First-principles data

Formula & Case & Theory & Remark & Result \\
\hline
interstitial carbon near the 4H-SiC(11-20)/SiO2 interface & interface 1, 0.9 Å inside the a-SiO2, the +2 charge state binding to 1 C and 2 Si, the -2 state to 1 C and 2 Si & HSE06 & one site in one model; includes a wider rearrangement of the stack; this method missed its lab check & thermodynamic transition level ε(+1/0) relative to the 4H-SiC valence band maximum 0.89 eV; thermodynamic charge-transition level ε(+1/0) below the conduction-band minimum of 4H-SiC 2.24 eV; trap energy E_T − E_V for the +1/0 transition, with respect to the a-SiO2 valence band 3.28 eV; conduction band minimum of amorphous SiO2 minus the (+1/0) charge transition level 4.19 eV \\
dissociative electron attachment to gas-phase Ru(CO)3(OH2) producing Ru(CO)2(OH2)⁻ and CO & - & ωB97M-V//ωB97X-D3(BJ) & not checked against measurements & E_th (thermochemical, 0 K) 0.80 eV \\
SiO2(101) (α-cristobalite, single SiOH: 4.9 nm⁻²) & O atom (in a molecule with no bond to the surface; bonded to H and S; donating an H bond to O) of intact adsorbed MeSO3H, 0.61 nm⁻² coverage & PBEsol ΔSCF on r2SCAN+rVV10 geometries & its lab check passed, but had no case like this & O 1s XPS peak position on a binding-energy scale zeroed at the adsorbate-free surface's vacuum level and calibrated with one measured line 539.11 eV; O 1s binding energy shift relative to the substrate peak 1.17 eV \\
an O vacancy near the interface of amorphous HfO2 on amorphous InGaZnO4 & 2.0 Å into the amorphous InGaZnO4 from interface 2, total charge +2, reaction: H in the O vacancy + H on a nearby anion → the vacancy + H2 & HSE06 & one path at one site in one model; an end point may not be fully relaxed; may include a change elsewhere in the stack; the path dips below its start; not checked against measurements & reaction energy 0.40 eV \\